With GGA-PBE, we obtain for monoclinic F$_{7}$TlY$_{2}$ (space group C2/m) a formation energy per atom of -3.6 eV per atom.